Computed values

Si3N4(0001) (β phase, NH2: 6.0 nm⁻², NH: 6.0 nm⁻²), Si atom (in C4H12N2Si; bonded to 2 N, and to N of the surface) of the adsorbed product of the step N-SiH(NMe2)2* + H → N-Si(NMe2)2* + H2 (earlier: SiH(NMe2)3 binds at N-H and loses NMe2 as HNMe2), θ = 0.67 nm⁻² by r2SCAN+rVV10 (remark: the product may have lower forms) => length of the shortest silicon–nitrogen bond 1.73 Å, max. Si-N bond distance 1.74 Å, adsorbate–surface Si–N bond length 1.72 Å, Δz above the uppermost heavy atom of the adsorbate-free surface 1.5 Å